First-principles data

| Crystal | Symmetry | Case | Functional | Remark | Result |
|---|---|---|---|---|---|
| HfO₂ | Pca2₁ | H interstitial next to a Ta-on-Hf substitution | r²SCAN | some electrons of Ta_Hf–H_i(-5) may be the host's own | (3-/5-) CTL above the VBM 4.76 eV |
| CaMgSi2O6 | C2/c | interstitial H | HSE06 | - | (1+/1-) CTL above the VBM 4.04 eV; (1+/1-) CTL below the CBM 2.46 eV |
| 2H-GaSb | - | Sb self-interstitial | HSE06 | - | (1+/0) CTL above the VBM 0.36 eV; donor ionization energy (1+/0) 0.38 eV; acceptor ionization energy (0/1-) 0.73 eV; (0/1-) CTL below the CBM 0.01 eV |
| tetragonal LiBO₂ | - | Si-on-B substitution | HSE06 | further charges may be stable | (1+/1-) CTL above the VBM 7.24 eV; (1+/1-) CTL below the CBM 1.97 eV; (1-/2-) CTL above the VBM 8.93 eV; (1-/2-) CTL below the CBM 0.29 eV; (2-/3-) CTL above the VBM 9.17 eV; (2-/3-) CTL below the CBM 0.04 eV |
| ZnCaOS | P6₃mc | Zn vacancy | DD-RSH-CAM | further charges may be stable | (4+/2+) CTL above the VBM 0.90 eV; (4+/2+) CTL below the CBM 4.07 eV; (2+/0) CTL above the VBM 1.56 eV; (2+/0) CTL below the CBM 3.41 eV; acceptor ionization energy (0/1-) 2.10 eV; (0/1-) CTL below the CBM 2.87 eV |
| CuAu-ordered GaAlAs2 | P-4m2 | Mg on Ga's site | HSE06 | - | acceptor ionization energy (0/1-) 0.04 eV; (0/1-) CTL below the CBM 1.80 eV |
| 2H-WS2 | P63/mmc | Cl on S's site | HSE06 | at or just beyond a band edge in HSE06 | acceptor ionization energy (0/1-) 1.56 eV; (0/1-) CTL below the CBM -0.05 eV |
| InPS₄ | I4̄ | Zn-on-In substitution | r²SCAN with HSE06 band edges | - | acceptor ionization energy (0/1-) 0.75 eV; (0/1-) CTL below the CBM 2.75 eV |